compound & symmetry & case & functional & remark & result \\
\hline
Mg6Se4TeS & Cm & - & SCAN & - & electron effective mass 0.23 m_e \\
K2NiF4-type dibarium stannate & - & scandium at the barium position, 1 of 10 replaced & r2SCAN+D3(BJ)-ATM & doubtful: a missing or small moment may come from starting with too little spin, or none & substitution energy 1.5 eV \\